Calculated properties

formula & space group & case & functional & remark & result \\
\hline
AlLuY₂O & No. 123 & at 15 GPa & TASK & - & density of states within about 0.2 eV of the Fermi level 0.462 states/eV per atom \\
Ag₂AuPd₅ & No. 10 & - & optB86b-vdW & - & density of states within about 0.2 eV of the Fermi level 1.112 states/eV per atom \\
In₂Ni₃Ge & No. 191 & on the lattice of Ni3In2Sn & DFT-r2SCAN & - & density of states within about 0.2 eV of the Fermi level 0.466 states/eV per atom; spin polarisation near the Fermi level -4.39 %; largest spin moment on one atom 0.231 μB \\
Hf₄CF₃ & No. 221 & - & DFT-PBEsol & - & density of states within about 0.2 eV of the Fermi level 0.559 states/eV per atom \\
CdCa₄Ba & No. 123 & +1.5% biaxial strain in the (001) plane & DFT-HSE06 & - & density of states within about 0.2 eV of the Fermi level 0.904 states/eV per atom; energy relative to the unstrained cell 0.956 meV/atom; mean in-plane stress, positive in tension 0.247 GPa \\
Ti6PdAg & Pm-3 & - & MS2 & - & density of states within about 0.2 eV of the Fermi level 1.220 states/eV per atom \\
Al₅N₂P₂As & No. 160 & -1% uniaxial strain along [1-100] & DFT (LDA) & - & density of states within about 0.2 eV of the Fermi level 0.060 states/eV per atom \\
GaCdBa & No. 194 & - & DFT-r2SCAN & - & density of states within about 0.2 eV of the Fermi level 0.932 states/eV per atom \\
MoSnS₃Te & No. 156 & at 4 GPa & rVV10 & doubtful & density of states within about 0.2 eV of the Fermi level 0.449 states/eV per atom \\
PbLu₂Cl₂ & No. 166 & - & rVV10 & - & density of states within about 0.2 eV of the Fermi level 0.240 states/eV per atom; shear modulus (Hill average) 13.82 GPa; Young's modulus (Hill average) 35.52 GPa; elastic constant C11 54.58 GPa; elastic constant C12 20.65 GPa; elastic constant C13 17.64 GPa \\
ordered TiS₁.₅Te₀.₅ & No. 156 & - & rVV10 & - & density of states within about 0.2 eV of the Fermi level 0.449 states/eV per atom; shear modulus (Hill average) 16.49 GPa; Young's modulus (Hill average) 43.14 GPa; elastic constant C11 106.9 GPa; elastic constant C12 28.03 GPa; elastic constant C13 14.39 GPa \\
Cu₂SiSe₃ & No. 44 & - & OFR2 & - & density of states within about 0.2 eV of the Fermi level 0.099 states/eV per atom \\
Ba2Cu3S5 & Cmmm & +3% biaxial strain in the (001) plane, other dimensions held & HISS & doubtful: it relaxed to a cell whose proportions differ from the given one's by over 8% & density of states within about 0.2 eV of the Fermi level 0.095 states/eV per atom; energy relative to the unstrained cell 19.77 meV/atom; mean in-plane stress, positive in tension 3.955 GPa \\
CoMn3Ni4 & P4/mmm & - & BLYP & not the ground state & density of states within about 0.2 eV of the Fermi level 1.320 states/eV per atom; spin polarisation near the Fermi level 11.82 %; largest spin moment on one atom 1.701 μB \\
Sc₃Sb₂S & No. 71 & - & DFT-HSE06 & - & density of states within about 0.2 eV of the Fermi level 0.299 states/eV per atom \\
Al₆ZrSc₂ & No. 191 & - & PBEsol+SOC & - & density of states within about 0.2 eV of the Fermi level 0.345 states/eV per atom \\